DFT results

homogeneous gas reaction in which GeH3CH2CH3 and Zn(C2H5)2 swap ligands to yield GeH2(CH2CH3)2 and ZnH(C2H5) | transition-state theory with Eckart tunneling on r2SCAN-D4//ωB97X-D3(BJ) (remark: not checked against measurements) | log10 of the rate constant in cm³ molecule⁻¹ s⁻¹ (100 °C, high-pressure limit): -33.4 | log10 of the rate constant in cm³ molecule⁻¹ s⁻¹ (200 °C, high-pressure limit): -29.7 | log10 of the rate constant in cm³ molecule⁻¹ s⁻¹ (300 °C, high-pressure limit): -27.3 | log10 of the rate constant in cm³ molecule⁻¹ s⁻¹ (400 °C, high-pressure limit): -25.5
uncovered (111) face of iridium, O atom (in C3NiO3; bonded to C; O-C 1.14 Å) of the adsorbed product of the step Ni(CO)4 → Ni(CO)3* + CO*, coverage 0.98 × 10¹⁴ cm⁻² | RPBE ΔSCF on r2SCAN+rVV10 geometries (remark: not checked against measurements; the product may have lower forms; a charge-transfer final state, so the main line may lie higher) | core-level O 1s binding-energy shift (relative to O bonded to C in gaseous Ni(CO)4, after adding the adsorbate-free surface's work function): -2.26 eV